With r²SCAN, we obtain for a neutral Se-on-Ag antisite in CsAgAu2Se2 (C2/m) (36-atom cell) a mean outward shift of the defect site's first shell of neighbours of 0.175 Å and a largest shift of a host atom of 0.227 Å.
Calculations on Y_Sn in L12 SnPt3 (1 in 8) with HSE yield a density of states within about 0.4 eV of the Fermi level of 0.292 states/eV per atom.
Calculations on NiHfP (Pnma) with GGA-PBEsol yield a density of states within about 0.4 eV of the Fermi level of 0.492 states/eV per atom.
With GGA-PBEsol, we obtain for the (010) surface of Al5P4Sb (Cm) (4.0 Å film) a surface energy of 0.71 J/m2.
With GGA-PBEsol, we obtain for the (100) surface plane of Ga5Mn2Ti (I4/mmm) (9.5 Å film) a net moment of 0.66 μB/atom.
With BEEF-vdW, we obtain for Pt_Au (site 2 of 2) in Au (C2/m) (1 in 27) (remark: doubtful: it includes the strain energy of another functional's geometry) a substitution energy of 0.11 eV.
Calculations on RuCuAl4 (P4/mmm) with GGA-PBEsol yield a density of states within about 0.4 eV of the Fermi level of 0.483 states/eV per atom.
With r2SCAN+SOC, we obtain for the (10-10) surface of ScPd6Sn2 (P-62m) (19.4 Å film) (remark: doubtful: it includes the strain energy of another functional's geometry) a surface energy of 1.22 J/m2.
With MACE-MPA-0 (machine-learned potential), we obtain for the (100) surface plane of Al4PAs2Sb (I-42m) (11.5 Å film) a surface energy of 0.93 J/m2.
With DFT-LDA, we obtain for Cr3MoNbC2 (Cm) (remark: doubtful: it includes the strain energy of another functional's geometry) an energy of mixing from Mo2Cr3C2 and Nb2Cr3C2 in the C2/m structure of 4.101 meV/atom.
Calculations on AlRuMg2 (Cmcm) with GGA-PBEsol yield a calculated band gap of 0.00 eV.
With r²SCAN, we obtain for Ga_Zn (site 1 of 2) in Zn3CdS4 (P-4m2) (1 in 12) a lattice constant a of 3.897 Å, a lattice constant c of 11.16 Å, a mean distance from the doped site to its 4 nearest neighbours of 2.414 Å and a change in volume per atom of 1.362 %.
With GGA-PBEsol, we obtain for FrAgF5 (C2/m) a volume of 18.6 Å³/atom.
Calculations on Vac_Cu[0] in CuAsSe (Pnma) (24-atom cell, from the pure elements) with PET-OMat-S (machine-learned potential) yield a defect formation energy of 0.30 eV.
Calculations on a neutral N vacancy (site 2 of 4) in InGa5N4As2 (Cm) (36-atom cell) with HSE12s yield a density of states within about 0.4 eV of the Fermi level of 0.090 states/eV per atom.
With r²SCAN, we obtain for Ga2TaTi3C2 (P3m1) a density of states within about 0.4 eV of the Fermi level of 0.337 states/eV per atom.